Computed values

Calculations on a N_Se center in TeSe2 (space group R-3m) (at the chemical potential limit most favorable to the defect) with r2SCAN+rVV10 with HSE06 band edges yield a formation energy for EF in the middle of the band gap of 3.38 eV.

With r2SCAN with HSE06 band edges, we obtain for a V_N center in Sc5YN6 (space group C2/m) (4i site at (0.26, 0, 0.74), under the growth conditions most favorable for the defect) (remark: further charges may be stable; Its formation energy is below zero at every Fermi level, so either the crystal takes up this defect in bulk, or a competing phase that would limit it isn't listed) a formation energy for EF in the middle of the band gap of -1.49 eV.

Calculations on a vanadium atom occupying a Zr lattice site in Zr7Cu4S16 (space group R3m) (9b site (0.16, 0.84, 0.39), under growth conditions most favorable to the defect) with r2SCAN with HSE06 band edges yield a formation energy for EF in the middle of the band gap of 1.19 eV.

With r2SCAN with HSE06 band edges, we obtain for a Po_i center in PoO2 (space group Fm-3m) (at the chemical potential limit most favorable to the defect) a formation energy for EF in the middle of the band gap of 3.16 eV.

Calculations on Sn on Ti's site in Pb2ZrTiO6 (space group R3m) (in the growth that favours it most) with r2SCAN with HSE06 band edges yield a formation energy for EF in the middle of the band gap of 0.11 eV.

With r2SCAN+rVV10 with HSE06 band edges, we obtain for a C_As center in Ag3K3As2 (space group R-3m) (at the chemical potential limit most favorable to the defect) a formation energy for EF in the middle of the band gap of 4.01 eV.

Calculations on a N_Se center in Rb2Se2 (space group P-62m) (Wyckoff position 2e (0, 0, 0.3), at the chemical potential limit most favorable to the defect) with r2SCAN+rVV10 with HSE06 band edges yield a formation energy for EF in the middle of the band gap of 4.00 eV.

With r2SCAN+rVV10 with HSE06 band edges, we obtain for a Zn_Ga center in Ga2Mg2SeS4 (space group P-3m1) (at the chemical potential limit most favorable to the defect) a formation energy for EF in the middle of the band gap of -0.19 eV.

Calculations on a Si_N center in CuSCN (space group P63mc) (in equilibrium with the host's decomposition products) with r2SCAN with HSE06 band edges yield a formation energy for EF in the middle of the band gap of 6.11 eV.

With r2SCAN with HSE06 band edges, we obtain for a B_P center in wurtzite BP (at the chemical potential limit most favorable to the defect) (remark: further charges may be stable) a formation energy for EF in the middle of the band gap of 2.40 eV.

With r2SCAN with HSE06 band edges, we obtain for a Dy_Zn center in WZn2O4 (space group C2/c) (at the chemical potential limit most favorable to the defect) (remark: further charges may be stable) a formation energy for EF in the middle of the band gap of 2.95 eV.

Calculations on a N_S center in RhSbS3 (space group Pnma) (Wyckoff 4c, x = 0.3, y = 0.25, z = 0.21, in the chemical potential limit that most favors the defect) with r2SCAN with HSE06 band edges yield a formation energy for EF in the middle of the band gap of 2.57 eV.